First-principles data

compound & case & theory & remark & E$_{segr}$ vs the solute in its ground-state site in bulk Mo (<0 = bound) [eV] \\
\hline
H diffusion along the coincidence interface of Mo(110) with two sheets of graphene & near-coincidence match of 16:22 surface cells, in-plane rotation 6.2°, misfit accommodated by straining graphene -0.1% and -2.6% & r2SCAN+rVV10 & the same calculation in r2SCAN missed its lab check; an idealized interface & -1.03 \\
grain-boundary diffusion of Si in the Σ9 (114)[1$\bar{1}$0] symmetric tilt boundary of bcc Mo & - & PBEsol & the same calculation in r2SCAN missed its lab check & -1.20 \\